| Compound | Space group | System | Theory | Density of states within about 0.4 eV of the Fermi level [states/eV per atom] |
|---|---|---|---|---|
| La3CuAl3Si2 | P31m | In_Si center, 1 in 6 | r2SCAN+SOC | 0.424 |
| La2RhAu3Zn4 | P-4m2 | - | BEEF-vdW | 0.642 |
| MgYAu2 | P4/mmm | neutral V_Au center, 32-atom cell | PBEsol | 0.531 |
| HfTi5AlC3 | R3m | neutral Ti-on-Al antisite, 40-atom cell | r2SCAN | 0.569 |